{"compound": "SiMe3(OH) adsorbed on TiN(111), with a full layer of NH in the places of the next N", "system": "molecular adsorbate, areal density 1.08 nm⁻²", "method": "r²SCAN+rVV10", "remark": "an idealized termination", "shortest hydrogen bond (O-H···N, from the adsorbate's H to the acceptor) [Å]": 2.34, "largest change in Si-C bond length on adsorption [Å]": 0.013, "largest change in O-H bond length on adsorption [Å]": 0.012}